First-principles data

| Crystal | Symmetry | Case | Method | Result |
|---|---|---|---|---|
| Ti$_{2}$ZnN | P6$_{3}$/mmc | +1.2% uniaxial deformation along [1$\bar{1}$00] | r²SCAN+rVV10 | density of states within about 0.2 eV of the Fermi level 0.470 states/eV per atom; energy relative to the unstrained cell 1.497 meV/atom; uniaxial stress, positive in tension 3.377 GPa |
| BaCu | P6$_{3}$/mmc | - | r²SCAN+SOC | volume 36 Å³/atom |